interstitial oxygen in amorphous InGaZnO4, at a site where it rests at charge 0 as a peroxide ion, with O bonded to Ga at 2.05 Å, and O bonded to In at 2.15 Å, In at 2.21 Å, In at 2.65 Å, Fermi level at the conduction band minimum, against ½O2 by r2SCAN (remark: a learned potential made the glass; not checked against measurements, and a related check on crystals missed; one site in one model) → formation energy in charge state 0 0.86 eV, formation energy in charge state -2 -0.33 eV
(101) surface of α-cristobalite SiO2 with 4.9 fluorine atoms per square nanometer, etch step (*O)3SiF + H(g) → (*O)2SiHF + *O• (H• breaking the Si-O back bond, from the Si side), 1.63 nm² cell by HSE06-D3(BJ)//r2SCAN+rVV10 → calculated electronic band gap of the thin slab prior to the step, with surface states included 8.23 eV, position of the slab's highest filled level prior to reaction, with the vacuum level set to zero -10.3 eV, lowest unoccupied level of the slab relative to the vacuum level before reaction -2.07 eV, calculated electronic band gap of the product-adsorbed thin slab, with surface states included 3.54 eV